First-principles data

Calculations on a neutral Sc vacancy (next to 12 Al and 4 Sc) in LaSc3Al8 (Cm) (36-atom cell) with r2SCAN yield a mean outward shift of the defect site's first shell of neighbours of 0.001 Å and a largest shift of a host atom of 0.310 Å.
With r2SCAN, we obtain for a neutral vacancy on the Sc sublattice (V_Sc) (site 2 of 3) in Sc₆InAlN₈ (#111) (32-atom simulation cell) (remark: doubtful: the cell, or its vacuum, may be too small for this result) a mean outward shift of the defect site's first shell of neighbours of 0.402 Å and a largest shift of a host atom of 0.412 Å.
With r2SCAN, we obtain for a neutral Zr vacancy in ScZr2Al (P4/mmm) (32-atom cell) a mean outward shift of the defect site's first shell of neighbours of -0.025 Å and a largest shift of a host atom of 0.135 Å.
With r2SCAN, we obtain for a neutral vacancy on the Bi sublattice (V_Bi) in In₂BiSbTe₄ (#10) (32-atom simulation cell) a mean outward shift of the defect site's first shell of neighbours of 0.075 Å and a largest shift of a host atom of 0.113 Å.
Calculations on a neutral Zn-on-Te antisite defect (Zn_Te) (site 1 of 2) in Zn₄S₂SeTe (#156) (48-atom simulation cell) with r2SCAN yield a mean outward shift of the defect site's first shell of neighbours of -0.138 Å and a largest shift of a host atom of 0.291 Å.
With r2SCAN, we obtain for a neutral vacancy on the O sublattice (V_O) (site 4 of 4) in TiGe₃O₈ (#10) (48-atom simulation cell) a mean outward shift of the defect site's first shell of neighbours of -0.130 Å and a largest shift of a host atom of 0.644 Å.
With r2SCAN, we obtain for a neutral Sc vacancy (site 1 of 3) in Sc5Au4In (P4/mmm) (40-atom cell) a mean outward shift of the defect site's first shell of neighbours of 0.174 Å and a largest shift of a host atom of 0.300 Å.
Calculations on a neutral vacancy on the P sublattice (V_P) (site 3 of 6) in Al₇P₆As (#160) (56-atom simulation cell) with r2SCAN yield a mean outward shift of the defect site's first shell of neighbours of -0.151 Å and a largest shift of a host atom of 0.388 Å.
With HSE06, we obtain for a neutral Zn-on-Cd antisite in MgCdZn2O4 (I-42m) (32-atom cell) a mean outward shift of the defect site's first shell of neighbours of -0.165 Å and a largest shift of a host atom of 0.167 Å.
Calculations on a neutral P-on-Si antisite defect (P_Si) in Nb₅Si₂P (#69) (32-atom simulation cell) with r2SCAN yield a mean outward shift of the defect site's first shell of neighbours of -0.014 Å and a largest shift of a host atom of 0.022 Å.
With r2SCAN, we obtain for a neutral Pd-on-Si antisite defect (Pd_Si) in TiPd₅Si (#123) (28-atom simulation cell) a mean outward shift of the defect site's first shell of neighbours of 0.100 Å and a largest shift of a host atom of 0.105 Å.
With r2SCAN, we obtain for a neutral Se vacancy (next to 2 Al, 1 Cu and 1 Sn) in CuAlSnSe4 (Imma) (28-atom cell) a mean outward shift of the defect site's first shell of neighbours of 0.738 Å and a largest shift of a host atom of 2.097 Å.
Calculations on a neutral Mg-on-Zn antisite defect (Mg_Zn) in Mg₂ScZn (#99) (32-atom simulation cell) with r2SCAN yield a mean outward shift of the defect site's first shell of neighbours of 0.042 Å and a largest shift of a host atom of 0.126 Å.
Calculations on a neutral Al-on-Pt antisite defect (Al_Pt) (4-fold site) in Ca₂Pt₃CuAl₄ (#115) (30-atom simulation cell) with r2SCAN yield a mean outward shift of the defect site's first shell of neighbours of 0.117 Å and a largest shift of a host atom of 0.260 Å.
With r2SCAN, we obtain for a neutral vacancy on the Pt sublattice (V_Pt) (next to 1 Ca, 4 Pt, 3 Sn and 3 Y) in CaYPt₄Sn₂ (#187) (32-atom simulation cell) a mean outward shift of the defect site's first shell of neighbours of -0.013 Å and a largest shift of a host atom of 0.102 Å.
Calculations on a neutral vacancy on the Se sublattice (V_Se) in MgZn₂SSe₂ (#119) (54-atom simulation cell) with HSE06 yield a mean outward shift of the defect site's first shell of neighbours of -0.279 Å and a largest shift of a host atom of 0.286 Å.